Calculated properties

We ran HSE06 on r2SCAN geometries on an In atom (bonded to 5 O; 2.31 Å from the defect) at an O vacancy (charge 0; the missing O was bonded to 4 In; nearest metals In at 1.8 Å, In at 2.2 Å, In at 2.3 Å, In at 2.4 Å and Ga at 3.6 Å) in amorphous indium-gallium oxide (3:1 In:Ga) (remark: such values missed their lab check, which had only other elements; a learned potential made the glass) and found that its quadrupole coupling C_Q of ¹¹⁵In is 247 MHz.
When an In atom (neighbours O at 2.03, 2.08, 2.12, 2.12 and 2.25 Å; nearest metal Ga at 3.00 Å; 2.3 Å from the defect) at an O vacancy (charge +2; the missing O was bonded to 3 In; nearest metals In at 2.3 Å, In at 2.5 Å, In at 2.7 Å, Ga at 3.3 Å and Ga at 3.9 Å) in non-crystalline In–Ga–Zn oxide with [In]:[Ga]:[Zn] = 1:2:1 is calculated with HSE06 on r2SCAN geometries (remark: such values missed their lab check, which had only other elements; a learned potential made the glass), the quadrupole coupling C_Q of ¹¹⁵In is 332 MHz and the field-gradient asymmetry η is 0.64.
We ran HSE06 on r2SCAN geometries on an In atom (with a share of the trapped electrons; neighbours O at 2.16, 2.23, 2.32 and 2.39 Å; nearest metal Ga at 3.30 Å; 3.45 Å from the defect) at interstitial H (charge -1; as a hydroxyl; nearest metals Ga at 2.4 Å, Ga at 2.5 Å, Ga at 2.7 Å, In at 2.8 Å and Ga at 2.9 Å) in amorphous InGaZnO4 (remark: such values missed their lab check, which had only other elements; a learned potential made the glass; it may ionize in a larger cell; metals trap two of the electrons, and in HSE06 such forms are almost never as stable as charge +1) and found that its quadrupole coupling C_Q of ¹¹⁵In is -240 MHz and its field-gradient asymmetry η is 0.19.
When an In atom (bonded to 6 O; 3.58 Å from the defect) at an O vacancy holding two H (charge 0; as two H on metals; the missing O was bonded to 3 In and 1 Zn; nearest metals In at 2.1 Å, In at 2.1 Å, In at 2.1 Å, In at 3.3 Å and In at 3.8 Å) in non-crystalline In–Ga–Zn oxide with [In]:[Ga]:[Zn] = 4:1:1 is calculated with HSE06 on r2SCAN geometries (remark: such values missed their lab check, which had only other elements; a learned potential made the glass; includes a lasting rearrangement of the glass), the quadrupole coupling C_Q of ¹¹⁵In is 131 MHz.
When an In atom (bonded to 5 O at 2.10 to 2.33 Å) in amorphous In-Zn oxide (In:Zn = 5:1) (defect-free, quenched sample 1) is calculated with r2SCAN with semicore states (remark: such values missed their lab check, which had only other elements; a learned potential made the glass), the quadrupole coupling C_Q of ¹¹⁵In is -306 MHz.
We ran r2SCAN on an In atom (with a share of the trapped electrons; neighbours O at 2.26, 2.32, 2.47 and 2.51 Å; nearest metal Ga at 3.12 Å; 3.08 Å from the defect) at interstitial H (charge -1; as a hydroxyl; nearest metals Zn at 2.4 Å, In at 2.5 Å, In at 2.6 Å, In at 2.9 Å and In at 3.1 Å) in non-crystalline In–Ga–Zn oxide with [In]:[Ga]:[Zn] = 5:1:3 (remark: such values missed their lab check, which had only other elements; a learned potential made the glass; it may ionize in a larger cell; metals trap two of the electrons, and in HSE06 such forms are almost never as stable as charge +1; includes a lasting rearrangement of the glass) and found that its quadrupole coupling C_Q of ¹¹⁵In is -206 MHz and its field-gradient asymmetry η is 0.44.
When an In atom (bonded to 5 O; 3.92 Å from the defect) at an O vacancy (charge 0; the missing O was bonded to 1 In, 1 Ga and 1 Zn; nearest metals Ga at 1.5 Å, In at 1.9 Å, Zn at 2.5 Å, Ga at 3.4 Å and Zn at 3.5 Å) in amorphous In-Ga-Zn oxide (In:Ga:Zn = 2:1:1) is calculated with r2SCAN (remark: such values missed their lab check, which had only other elements; a learned potential made the glass; the sign means little, as η is near 1), the quadrupole coupling C_Q of ¹¹⁵In is 197 MHz and the field-gradient asymmetry η is 0.93.
When an In atom (bonded to 6 O; 2.76 Å from the defect) at interstitial H (charge -1; as a hydroxyl; nearest metals Ga at 2.3 Å, In at 2.5 Å, In at 2.5 Å, In at 2.8 Å and Ga at 2.9 Å) in non-crystalline In–Ga–Zn oxide with [In]:[Ga]:[Zn] = 3:1:1 is calculated with r2SCAN (remark: such values missed their lab check, which had only other elements; a learned potential made the glass; it may ionize in a larger cell; metals trap two of the electrons, and in HSE06 such forms are almost never as stable as charge +1; includes a lasting rearrangement of the glass), the quadrupole coupling C_Q of ¹¹⁵In is -271 MHz and the field-gradient asymmetry η is 0.19.
We ran LAK on r2SCAN geometries on an In atom (with a share of the trapped electrons; neighbours O at 2.05, 2.12, 2.14 and 2.41 Å; nearest metal Zn at 2.90 Å; 1.98 Å from the defect) at an O vacancy (charge 0; the missing O was bonded to 1 In and 3 Zn; nearest metals Zn at 1.7 Å, Zn at 1.8 Å, In at 2.0 Å, Zn at 2.4 Å and In at 3.3 Å) in amorphous indium-zinc oxide (1:3 In:Zn) (remark: such values missed their lab check, which had only other elements; a learned potential made the glass) and found that its quadrupole coupling C_Q of ¹¹⁵In is 124 MHz and its field-gradient asymmetry η is 0.29.
When an In atom (bonded to 5 O; 3.08 Å from the defect) at interstitial H (charge +1; as a hydroxyl; nearest metals In at 2.5 Å, Zn at 2.7 Å, In at 2.8 Å, Ga at 2.9 Å and In at 3.1 Å) in non-crystalline In–Ga–Zn oxide with [In]:[Ga]:[Zn] = 2:1:2 is calculated with LAK on r2SCAN geometries (remark: such values missed their lab check, which had only other elements; a learned potential made the glass), the quadrupole coupling C_Q of ¹¹⁵In is 171 MHz.
We ran HSE06 on r2SCAN geometries on an In atom (bonded to 5 O at 2.06 to 2.20 Å) in non-crystalline In–Ga–Zn oxide with [In]:[Ga]:[Zn] = 4:2:3 (defect-free, quenched sample 1) (remark: such values missed their lab check, which had only other elements; a learned potential made the glass) and found that its quadrupole coupling C_Q of ¹¹⁵In is -218 MHz.
When an In atom (bonded to 6 O at 2.11 to 2.23 Å) in amorphous In-Ga-Zn oxide (In:Ga:Zn = 10:1:1) (defect-free, quenched sample 3) is calculated with r2SCAN (remark: such values missed their lab check, which had only other elements; a learned potential made the glass), the quadrupole coupling C_Q of ¹¹⁵In is 147 MHz and the field-gradient asymmetry η is 0.55.
When an In atom (bonded to 6 O at 2.12 to 2.35 Å) in non-crystalline In–Ga–Zn oxide with [In]:[Ga]:[Zn] = 2:2:1 (defect-free, quenched sample 3) is calculated with LAK on r2SCAN geometries (remark: such values missed their lab check, which had only other elements; a learned potential made the glass), the quadrupole coupling C_Q of ¹¹⁵In is -164 MHz.
We ran r2SCAN on an In atom (bonded to 5 O; 3.73 Å from the defect) at interstitial H (charge -1; as H on metal; nearest metals Zn at 1.6 Å, In at 2.1 Å, In at 2.3 Å, Zn at 2.6 Å and Zn at 3.1 Å) in amorphous In-Zn oxide (In:Zn = 1:1) (remark: such values missed their lab check, which had only other elements; a learned potential made the glass; usually not the lowest form at this charge; includes a lasting rearrangement of the glass) and found that its quadrupole coupling C_Q of ¹¹⁵In is 219 MHz and its field-gradient asymmetry η is 0.56.
When an In atom (bonded to 6 O; to 5 O without the defect; 2.68 Å from the defect) at interstitial H (charge -1; as a hydroxyl; nearest metals In at 2.6 Å, Zn at 2.7 Å, In at 2.7 Å, In at 2.7 Å and Zn at 2.8 Å) in amorphous indium-zinc oxide (2:1 In:Zn) is calculated with HSE06 on r2SCAN geometries (remark: such values missed their lab check, which had only other elements; a learned potential made the glass; it may ionize in a larger cell; metals trap two of the electrons, and in HSE06 such forms are almost never as stable as charge +1), the quadrupole coupling C_Q of ¹¹⁵In is 165 MHz.
When an In atom (with a share of the trapped electrons; neighbours O at 2.07, 2.11, 2.16 and 2.29 Å; nearest metal Zn at 2.69 Å; 2.02 Å from the defect) at an O vacancy (charge 0; the missing O was bonded to 2 In and 2 Zn; nearest metals Zn at 1.7 Å, In at 1.8 Å, In at 2.0 Å, Zn at 2.4 Å and Zn at 3.1 Å) in non-crystalline In–Ga–Zn oxide with [In]:[Ga]:[Zn] = 5:1:6 is calculated with r2SCAN (remark: such values missed their lab check, which had only other elements; a learned potential made the glass), the quadrupole coupling C_Q of ¹¹⁵In is -204 MHz and the field-gradient asymmetry η is 0.78.
We ran LAK on r2SCAN geometries on an In atom (bonded to 6 O; 3.49 Å from the defect) at interstitial H (charge +1; as a hydroxyl; nearest metals Zn at 2.5 Å, In at 2.5 Å, Zn at 2.7 Å, In at 2.8 Å and Ga at 3.5 Å) in non-crystalline In–Ga–Zn oxide with [In]:[Ga]:[Zn] = 3:1:2 (remark: such values missed their lab check, which had only other elements; a learned potential made the glass; includes a lasting rearrangement of the glass; the sign means little, as η is near 1) and found that its quadrupole coupling C_Q of ¹¹⁵In is -202 MHz.
We ran LAK on r2SCAN geometries on an In atom (bonded to 5 O at 2.08 to 2.19 Å) in amorphous In-Ga-Zn oxide (In:Ga:Zn = 1:3:6) (defect-free, quenched sample 2) (remark: such values missed their lab check, which had only other elements; a learned potential made the glass) and found that its quadrupole coupling C_Q of ¹¹⁵In is 152 MHz.
We ran HSE06 on r2SCAN geometries on an In atom (bonded to 5 O at 2.08 to 2.31 Å) in amorphous indium-gallium oxide (1:1 In:Ga) (defect-free, quenched sample 2) (remark: such values missed their lab check, which had only other elements; a learned potential made the glass) and found that its quadrupole coupling C_Q of ¹¹⁵In is -168 MHz.
When an In atom (bonded to 5 O at 2.06 to 2.31 Å) in non-crystalline In–Ga–Zn oxide with [In]:[Ga]:[Zn] = 1:3:2 (defect-free, quenched sample 4) is calculated with r2SCAN (remark: such values missed their lab check, which had only other elements; a learned potential made the glass; the sign means little, as η is near 1), the quadrupole coupling C_Q of ¹¹⁵In is -180 MHz and the field-gradient asymmetry η is 0.92.
We ran LAK on r2SCAN geometries on an In atom (bonded to 5 O; to 6 O without the defect; 2.35 Å from the defect) at an O vacancy (charge +2; the missing O was bonded to 2 In and 2 Ga; nearest metals Ga at 2.0 Å, In at 2.4 Å, In at 3.0 Å, Ga at 3.1 Å and In at 3.3 Å) in amorphous indium-gallium oxide (1:5 In:Ga) (remark: such values missed their lab check, which had only other elements; a learned potential made the glass; includes a lasting rearrangement of the glass) and found that its quadrupole coupling C_Q of ¹¹⁵In is 158 MHz.
When an In atom (bonded to 6 O at 2.08 to 2.50 Å) in amorphous indium-gallium oxide (2:1 In:Ga) (defect-free, quenched sample 2) is calculated with r2SCAN (remark: such values missed their lab check, which had only other elements; a learned potential made the glass), the quadrupole coupling C_Q of ¹¹⁵In is 237 MHz and the field-gradient asymmetry η is 0.76.
We ran LAK on r2SCAN geometries on an In atom (neighbours O at 2.00, 2.03, 2.08 and 2.19 Å; nearest metal Zn at 2.82 Å; 2.39 Å from the defect) at an O vacancy (charge +2; the missing O was bonded to 4 In; nearest metals In at 2.4 Å, In at 2.4 Å, In at 2.5 Å, In at 2.7 Å and Zn at 3.0 Å) in amorphous indium-zinc oxide (1:2 In:Zn) (remark: such values missed their lab check, which had only other elements; a learned potential made the glass; the structure isn't a minimum in HSE06) and found that its quadrupole coupling C_Q of ¹¹⁵In is 346 MHz and its field-gradient asymmetry η is 0.46.
We ran LAK on r2SCAN geometries on an In atom (bonded to 6 O; 3.52 Å from the defect) at an O vacancy holding one H (charge -1; as H on metal; the missing O was bonded to 2 In and 2 Zn; nearest metals Zn at 1.6 Å, In at 1.9 Å, Zn at 2.3 Å, In at 2.8 Å and Zn at 3.5 Å) in amorphous In-Ga-Zn oxide (In:Ga:Zn = 1:1:2) (remark: such values missed their lab check, which had only other elements; a learned potential made the glass; metals trap two of the electrons, and in HSE06 such forms are almost never as stable as charge +1; the sign means little, as η is near 1) and found that its quadrupole coupling C_Q of ¹¹⁵In is 171 MHz.